{"compound": "vapor-phase oxidative addition (OA) step Pt(CH2CHCH2)2 + HBr → PtH(CH2CHCH2)2Br", "method": "ωB97X-D3(BJ)", "remark": "the path may end in a higher isomer of the product", "reaction entropy at 298 K and 1 bar [J/(mol K)]": -145.3, "zero-point contribution to the reaction enthalpy [kJ/mol]": 15.4}